Computed values

* Ba$_{3}$AgBi$_{4}$O$_{12}$ (Im$\bar{3}$m): r2SCAN, for the best-conducting or the mean polarisation energy of the lowest plasmon for the best-conducting or the mean polarisation 1.84 eV
* Ba4Pt3Si16P4 (P-43n): r2SCAN+rVV10 electron mass in the lightest direction 0.91 mₑ, electron mass in the heaviest direction 0.91 mₑ, electrons' distance to the next band at their edge 0.30 eV, electrons' least distance to the next band, among the states near their edge 0.00 eV, distance from the electrons' edge to the other spin's 0.00 eV, hole mass in the lightest direction 0.91 mₑ
* CdS$_{2}$ (P6$_{3}$/mmc): HSE06 theoretical least direct gap 1.22 eV
* Ca$_{2}$Ge$_{3}$O$_{8}$ (C2/m): r2SCAN net magnetic moment 0.0 μB per atom
* MgAl$_{3}$ (R$\bar{3}$m), spin-orbit: if heavy: anisotropic Eliashberg theory in r2SCAN superconducting temperature by anisotropic Eliashberg theory in r2SCAN, with any correction for spin-orbit coupling 0.7 K
* LiGaGe$_{2}$N$_{4}$ (I$\bar{4}$2m), temperature: 300: r2SCAN+rVV10 lattice thermal conductivity along c at 300 K by the Boltzmann equation in r2SCAN 78.70 W/(m K), rise in the lattice thermal conductivity in r2SCAN with dispersion forces at 300 K with one isotope of each element 14.0 %
* Ge2Se3 (R-3m): vdW-DF3-opt2 density 5.73 g/cm³, energy above competing phases 17 meV/atom, states at Fermi level 0.46 per eV per atom
* La$_{2}$Sc$_{2}$TeSe$_{5}$ (Amm2): r2SCAN+D4 bulk modulus 66 GPa
* SmHfZr$_{4}$GeNbO$_{16}$(001) surface (P1): r2SCAN surface energy 0.9 J/m²
* Y$_{2}$C electride (R$\bar{3}$m): r2SCAN+D4 bulk modulus 66 GPa
* Mg3InO4 (Pm-3m): r2SCAN least plasma energy over polarisations 3.69 eV, ratio of the second-greatest to the greatest of the three principal plasma energies 1, share of sunlight that a flat surface absorbs 57 %, transmittance of daylight through a film 10 nm thick 87 %, plasmonic quality −ε1/ε2 at 633 nm 0.54, reflectance at 633 nm 36 %
* Ba2La2Nd2Mg3HfTa2O18 (P21/c): r2SCAN formation energy -3.4 eV per atom